CuI3 (P-1); r2SCAN+rVV10; formation energy per atom: -0.09 eV/atom
Sn4Ga7Mg4BiN16 (I-4); HSE06 with spin-orbit coupling; Rashba-like share of the spin pattern at the bottom of the conduction band (HSE06 hybrid functional): 0.00 %; valley splitting energy at the top of the valence band with the HSE06 hybrid functional: 0.000 meV; direct–fundamental bandgap difference ΔEg in HSE06 with SOC: 1.41 eV